DFT results

BaSn(OH)6 (space group P21/c) | r2SCAN | average self-force constant of Ba: 102 N/m | average self-force constant of Sn: 457 N/m | average self-force constant of O: 365 N/m | average self-force constant of H: 262 N/m
Lu7GdO12 (space group I212121, No. 24) | r2SCAN | average self-force constant of Gd: 266 N/m | average self-force constant of Lu: 255 N/m | average self-force constant of O: 178 N/m